{"compound": "MgNi₂Si", "space_group": "Fm3̄m", "method": "DFT-PBEsol", "net moment [μB per atom]": 0.00}
{"compound": "CoNi₂Ga₂Ge", "space_group": "Cmcm", "method": "DFT-r2SCAN", "net moment [μB per atom]": 0.00}
{"compound": "Ag₆Sn₃Ge₄Si₃P₁₂", "space_group": "R3", "method": "r2SCAN+rVV10", "net moment [μB per atom]": 0.00}
{"compound": "Ta₄W₇O₃₁", "space_group": "Cm", "method": "DFT-r2SCAN", "net moment [μB per atom]": 0.00}
{"compound": "CsRbSnSiTe₄", "space_group": "P2₁/c", "method": "r2SCAN+rVV10", "net moment [μB per atom]": 0.00}
{"compound": "Tb5S7", "space_group": "C2/m", "method": "r2SCAN+rVV10", "remark": "4f moments left out", "net moment [μB per atom]": 0.00}
{"compound": "(OF₂)(PF₅)(F₂)", "space_group": "P1", "method": "r2SCAN+rVV10", "net moment [μB per atom]": 0.00}
{"compound": "Nb₄C₃O₂", "space_group": "C2/m", "method": "DFT-r2SCAN", "net moment [μB per atom]": 0.00}
{"compound": "SrCaMn₂Bi₂H₂", "space_group": "Pmma", "method": "DFT-HSE06", "net moment [μB per atom]": 0.00}
{"compound": "KGeNbO5", "space_group": "Pnma", "method": "r2SCAN+rVV10", "net moment [μB per atom]": 0.00}
{"compound": "LaMg3Sb3", "space_group": "Pnma", "method": "HSEsol", "net moment [μB per atom]": 0.00}
{"compound": "RuIr2O6", "space_group": "P42/mnm", "method": "DFT-r2SCAN", "net moment [μB per atom]": 0.03}
{"compound": "ZrSnO₄", "space_group": "Pmmm", "method": "DFT-r2SCAN", "net moment [μB per atom]": 0.00}
{"compound": "BaSrCrMoO₆", "space_group": "F4̄3m", "method": "DFT-r2SCAN", "net moment [μB per atom]": 0.20}
{"compound": "Cs₂Ge₂O₃Se₂", "space_group": "P4̄3m", "method": "DFT-HSE06", "net moment [μB per atom]": 0.00}
{"compound": "TlMnAuO5", "space_group": "Pbam", "method": "r2SCAN+U", "net moment [μB per atom]": 0.00}
{"compound": "YAgZnTe₃", "space_group": "R3m", "method": "DFT-r2SCAN", "net moment [μB per atom]": 0.00}
{"compound": "AlCrO3", "space_group": "R3c", "method": "r2SCAN+U", "net moment [μB per atom]": 0.60}
{"compound": "Mn₃Fe₂Ge₃", "space_group": "P6₃/mcm", "method": "DFT-r2SCAN", "net moment [μB per atom]": 1.82}
{"compound": "BaAg₂GeS₄", "space_group": "I4̄2m", "method": "DFT-r2SCAN", "net moment [μB per atom]": 0.00}
{"compound": "Cr₅Ge₃", "space_group": "I4/mcm", "method": "DFT-r2SCAN", "net moment [μB per atom]": 0.00}
{"compound": "NbSe₂ (niobium diselenide)", "space_group": "R3̄m", "method": "r2SCAN+D4", "net moment [μB per atom]": 0.00}
{"compound": "LiNbO3-type FeScO₃", "method": "r2SCAN+U", "net moment [μB per atom]": 0.00}
{"compound": "HfSnO₄", "space_group": "Pmmm", "method": "DFT-r2SCAN", "net moment [μB per atom]": 0.00}